First-principles data

When neutral V_Al (site 2 of 3) in monoclinic Al₃Ga₂InN₆ in Pm, No. 6 (24 atoms per supercell, pure elements as reference) is calculated with DFT (r2SCAN), the E_f is 8.83 eV.

When a neutral S vacancy (site 7 of 8) in MoReSn2S8 in P3m1 (36-atom cell, from the pure elements) is calculated with DFT (LDA) (remark: doubtful: it includes the strain energy of another functional's geometry), the E_f is 1.15 eV.

When neutral Hᵢ in rhombohedral Ga₂NP in R3m, No. 160 (28 atoms per supercell, pure elements as reference) is calculated with PET-MAD-S 1.6 (machine-learned potential), the E_f is 0.16 eV.

When neutral Ga_S in trigonal Ga₄Se₃S in P3m1, No. 156 (32 atoms per supercell, pure elements as reference) is calculated with r2SCAN+rVV10 (remark: doubtful: it includes the strain energy of another functional's geometry), the E_f is 3.40 eV.

When neutral V_Th in tetragonal ThSbTe in P4/nmm, No. 129 (24 atoms per supercell, pure elements as reference) is calculated with PET-OMat-S (machine-learned potential), the E_f is 1.90 eV.

We ran DFT (PBE) on neutral Al_Ru in tetragonal Al₂NiRu in P4/mmm, No. 123 (32 atoms per supercell, pure elements as reference) and found that its E_f is 1.40 eV.

When a neutral Ti interstitial in Hf2ZrTiO8 in P-42m (24-atom cell, from the pure elements) is calculated with SevenNet-l3i5+D3(BJ) (machine-learned potential), the E_f is 2.01 eV.

When neutral Cᵢ in orthorhombic Mo₃WN₂ in Pmm2, No. 25 (24 atoms per supercell, pure elements as reference) is calculated with DFT (LDA), the E_f is 0.72 eV.

When a neutral Ga-on-In antisite (site 3 of 3) in In5GaP6 in P-4m2 (24-atom cell, from the pure elements) is calculated with DFT (LDA), the E_f is -0.30 eV.

We ran PET-MAD-S 1.6 (machine-learned potential) on a neutral Zr vacancy in ZrTaC2 in R-3m (28-atom cell, from the pure elements) and found that its E_f is 6.29 eV.

When neutral V_Y in L12 Pt₃Y in Pm3̄m, No. 221 (32-atom host supercell, Pt-rich regime) is calculated with DFT (PBEsol) (remark: doubtful), the E_f is 1.74 eV.

We ran DFT (PBEsol) on neutral Sc_Y (7-fold site) in rhombohedral Y₂Sc₄O₉ in R3, No. 146 (60 atoms per supercell, pure elements as reference) and found that its E_f is 0.24 eV.

When a neutral Cl vacancy in Na3Cl2Br in I4/mmm (30-atom cell, from the pure elements) is calculated with MACE-MPA-0+D3(BJ) (machine-learned potential), the E_f is 3.99 eV.

We ran r2SCAN+rVV10 on neutral V_As (next to 3 Co, 1 Ni and 6 Si) in rhombohedral NiCoSi₂As₂ in R3m, No. 160 (24 atoms per supercell, pure elements as reference) (remark: doubtful: it includes the strain energy of another functional's geometry) and found that its E_f is 1.33 eV.

When neutral Znᵢ in rhombohedral Sn₂ZnMgO₆ in R3, No. 146 (40 atoms per supercell, pure elements as reference) is calculated with DFT (r2SCAN), the E_f is 3.62 eV.

When neutral Hᵢ in 1T-titanium ditelluride in P3̄m1, No. 164 (27-atom host supercell, Te-rich regime) is calculated with vdW-DF-cx (remark: doubtful: it includes the strain energy of another functional's geometry), the E_f is 0.52 eV.

We ran SevenNet-l3i5+D3(BJ) (machine-learned potential) on neutral V_O (site 4 of 4) in monoclinic HfZrO₄ (HZO) in Pc, No. 7 (24 atoms per supercell, pure elements as reference) and found that its E_f is 6.75 eV.

When a neutral W-on-Ta antisite in TaNbWC3 in I4mm (30-atom cell, from the pure elements) is calculated with DFT (PBEsol) (remark: doubtful: it includes the strain energy of another functional's geometry), the E_f is 1.64 eV.

When neutral Scᵢ in monoclinic Ta₂ScYO₈ in P2, No. 3 (24 atoms per supercell, pure elements as reference) is calculated with MACE-MPA-0 (machine-learned potential), the E_f is 1.91 eV.

We ran MACE-MPA-0+D3(BJ) (machine-learned potential) on a neutral Mo vacancy (site 2 of 3) in WMo3S8 in Pmm2 (24-atom cell, from the pure elements) and found that its E_f is 5.17 eV.

When neutral V_Si (site 1 of 4) in monoclinic Pt₂TiZrSi₄ in Pm, No. 6 (32 atoms per supercell, pure elements as reference) is calculated with DFT (PBE), the E_f is 0.34 eV.

When neutral V_Sb in orthorhombic Au₃La₂Sb in Pmm2, No. 25 (+1% biaxial strain in the (001) plane of the ordered structure, 24-atom supercell, referenced to the pure elements) is calculated with DFT (PBE), the E_f is 1.67 eV.

When neutral Hᵢ in zinc blende mercury telluride (32-atom host supercell, Te-rich regime) is calculated with DFT (PBEsol) (remark: doubtful), the E_f is 1.01 eV.

When neutral V_S (3-fold site) in Chevrel-phase SnMo₆S₈ (30 atoms per supercell, pure elements as reference) is calculated with DFT (PBE), the E_f is 2.67 eV.